Within DFT-PBEsol, WMo2 (space group P-3m1) is found to have a computed energy gap of 0.00 eV.
tetragonal BGaP2 (space group P-4m2) was studied in r2SCAN+D3(BJ), where its computed minimum direct band gap equals 0.933 eV.